{"formula": "tetragonal MnPd₄PtP", "sg": "P4/mmm", "xc": "r²SCAN", "ΔH_f [eV/atom]": -0.5}